We ran HISS on a (110)-cut slab of ZrTiCu (thickness ≈ 9 Å, Ag substituted for the outermost Cu) and found that its total magnetic moment per atom is 0.40 μB/atom.
When the (1 0 0) TiCo2Al surface [Imm2, No. 44] (film 7.7 angstroms in thickness) is calculated with PBEsol, the total magnetic moment per atom is 0.15 μB/atom.
When Hf2VTe6 [C2/m, No. 12] is calculated with r2SCAN+D3(BJ), the total magnetic moment per atom is 0.01 μB/atom.
We ran TASK on Y2CrCo2Al [C2/m, No. 12] and found that its total magnetic moment per atom is 0.87 μB/atom.
When MnIr3 [Pm-3m, No. 221] is calculated with WC, the total magnetic moment per atom is 0.51 μB/atom.
We ran PBEsol on RhNi3 [P63/mmc] and found that its total magnetic moment per atom is 0.75 μB/atom.
We ran r²SCAN on Ni3AlAg2Cu9 [Cm, No. 8] and found that its total magnetic moment per atom is 0.06 μB/atom.
When the (1 0 0) EuFeO3 surface [Pnma, No. 62] (film 10.7 angstroms in thickness) is calculated with PBEsol (remark: not the ground state), the total magnetic moment per atom is 1.95 μB/atom.